DFT results

| Crystal | Method | ΔE vs. initial structure [eV] |
|---|---|---|
| Si: silicon with 2 C and 1 O added, and 1 Si removed, structure 0ca7ec | PBEsol | -1.27 |